First-principles data

r²SCAN+rVV10 gives the reaction O-WF5* + H2 → O-WHF4* + HF (co-reactant's ligand exchange; following O-H* + WF6 → O-WF5* + HF; the grafted W is bonded to one O of the surface) on hydroxylated α-cristobalite SiO2(101) with 4.9 single silanols per nm² (1.63 nm² cell) a d_W-H (new bond, final state) of 1.68 Å.